DFT results

* Zr5RuSb3 in P63/mcm, (10-10) surface: DFT (r2SCAN) work function 3.95 eV